Computed values

We ran r²SCAN on HSE06 geometries on the Li-N pair (Liᵢ–N_{O}) in baddeleyite-type HfO₂ (charge +1, spin 1/2, on the O site with 3 Hf at a mean 2.08 Å, about C1 symmetry, nucleus: O with 3 Hf at 2.07 to 2.15 Å and 1 Li at 2.27 Å, 2.67 Å from the atom with the most spin) (remark: this charge is never the stable one; in a test radical the isotropic part was over 25% off the all-electron value) and found that its ¹⁷O isotropic hyperfine coupling constant is -16.3 MHz and its uniaxial hyperfine constant b of the oxygen-17 nucleus (A∥ = a + 2b) is -7.27 MHz.
When the vacancy-Mg pair (VO–MgZr) in m-ZrO₂ (charge -1, spin 1/2, on the O site with 3 Zr at a mean 2.09 Å, about C1 symmetry, nucleus: O with 2 Zr at 2.00 to 2.03 Å and 1 Mg at 2.13 Å, 3.62 Å from the atom with the most spin) is calculated with hybrid DFT (HSE06), the ¹⁷O isotropic hyperfine coupling constant is -10.8 MHz, the uniaxial hyperfine constant b of the oxygen-17 nucleus (A∥ = a + 2b) is -1.82 MHz, the ¹⁷O nuclear quadrupole coupling e²Qq/h is 0.96 MHz, the asymmetry parameter of the electric-field-gradient (EFG) tensor is 0.42, the atomic spin population (Voronoi partitioning) is 0.028 electrons and the spin-up minus spin-down s occupation in the atom's PAW sphere is 0.001 electrons.
When Au on Al's site in alpha-Al2O3 (R-3c) (charge -1, spin 1/2, about C1 symmetry, nucleus: O with 3 Al at 1.82 to 1.96 Å and 1 Au at 2.26 Å, 2.26 Å from the atom with the most spin) is calculated with r²SCAN on HSE06 geometries (remark: in a test radical the isotropic part was over 25% off the all-electron value), the ¹⁷O isotropic hyperfine coupling constant is -58.7 MHz and the uniaxial hyperfine constant b of the oxygen-17 nucleus (A∥ = a + 2b) is -18.8 MHz.
We ran r²SCAN on HSE06 geometries on the vacancy-Be pair (VO–BeGa) in monoclinic Ga₂O₃ (charge 0, spin 1/2, on the Ga site with 4 O at a mean 1.84 Å and the O site with 3 Ga at a mean 1.91 Å, about Cs symmetry, nucleus: O with 4 Ga at 1.88 to 2.07 Å, 2.06 Å from the atom with the most spin) (remark: this charge is never the stable one; in a test radical the isotropic part was over 25% off the all-electron value) and found that its ¹⁷O isotropic hyperfine coupling constant is -139 MHz and its uniaxial hyperfine constant b of the oxygen-17 nucleus (A∥ = a + 2b) is -9.48 MHz.